{"formula": "Pb2RuCaO6", "sg": "R-3", "case": "[1-100] axis strained uniaxially by +4.5%", "xc": "mBEEF", "theoretical electronic band gap [eV]": 0.00}